Simulation summary

CoSbO₃ (P4mm), ε_biax = -0.8% in the (001) plane | rev-vdW-DF2 | net magnetic moment μ: 0.0 μ_B/atom
ThCr2Si2-type LaCo₂P₂ (I4/mmm) | DFT (PBEsol) | net magnetic moment μ: 0.2 μ_B/atom [observed: saturation moment per atom = 0.16 μB]